Computed values

formula, case, method, remark, result
OH-terminated α-cristobalite SiO2(101) bearing 4.9 single Si–OH groups per square nanometer, "O atom (in C6H19HfInN3O2; bonded to H and In; accepting an H bond from O) of the adsorbed product of the step In-O-H* + Hf(NMe2)4 → In-O-Hf(NMe2)3* + HNMe2 (earlier: InMe3 binds at O-H and loses Me as CH4, then H2O replaces the grafted group's Me with OH, releasing CH4 (twice)), at a coverage of 0.61/nm²", r²SCAN+rVV10, the product may have lower forms, oxygen–hydrogen bond length 0.96 angstrom; oxygen–indium bond length 2.03 angstrom; H···A distance as acceptor A in O–H···A 1.77 angstrom; vertical position with respect to the top non-H surface atom prior to adsorption 1.7 angstrom
hydroxylated m-HfO2(-111) with terminal and bridging OH coverages of 2.3 and 2.3 nm⁻², "surface O atom (bonded to H and Hf, and to Mo of the adsorbate; accepting an H bond from O; 0.1 Å above the adsorbate-free surface's top heavy atom) beside intact adsorbed MoO2Cl2, at a coverage of 0.76/nm²", r²SCAN+rVV10, -, oxygen–hydrogen bond length 0.96 angstrom; oxygen–hafnium bond length 2.12 angstrom; substrate–adsorbate bond distance d(O–Mo) 2.28 angstrom; H···A distance as acceptor A in O–H···A 2.02 angstrom
hydroxylated α-Al2O3(0001) slab carrying 15.3 bridging OH groups per square nanometer of surface, "surface O atom (bonded to H and 2 Al, and to Hf of the adsorbate; donating 2 H bonds to O; level with the adsorbate-free surface's top heavy atom; O-Al 1.86 to 2.09 Å, O-adsorbate Hf 2.25 Å) beside the adsorbed product of the step O-H* + HfI4 → O-HfI3* + HI, at a coverage of 0.73/nm²", r²SCAN+rVV10, the product may have lower forms, oxygen–hydrogen bond length 0.98 angstrom; closest H···O contact among donated hydrogen bonds 2.02 angstrom